First-principles data

| Crystal | Space group | Functional | Heat of formation [eV atom⁻¹] |
|---|---|---|---|
| Ga₈SSe₇ | Cm | PBE+D3(BJ) | -0.6 |
| B₃Fe₂Ni₂ | C2/c | PBEsol | -0.3 |